First-principles data

In₂GeTe (I4̄2d), (001)-plane biaxial strain: +1.6% by PBEsol (remark: without LO-TO splitting) -> ω_max(Γ) 232 cm^-1
Co₂NiGe₂ (R3m) by PET-OMat-S (machine-learned potential) (remark: without LO-TO splitting) -> ω_max(Γ) 273 cm^-1
Ga₂AlBAs₄ (I4̄2m) by PET-OMAD-S (machine-learned potential) (remark: without LO-TO splitting) -> ω_max(Γ) 569 cm^-1
LiHfIrGe (F4̄3m) by BEEF-vdW (remark: without LO-TO splitting) -> ω_max(Γ) 433 cm^-1
Ge₃SnO₈ (P2/m) by PET-OMAD-S (machine-learned potential) (remark: without LO-TO splitting) -> ω_max(Γ) 790 cm^-1
SnS (Fm3̄m), using the ZnS cell parameters by WC (remark: without LO-TO splitting) -> ω_max(Γ) 284 cm^-1
CdGaAsSe (R3m) by LDA (remark: without LO-TO splitting) -> ω_max(Γ) 260 cm^-1
La₄Pt (P2/m) by r2SCAN (remark: without LO-TO splitting) -> ω_max(Γ) 129 cm^-1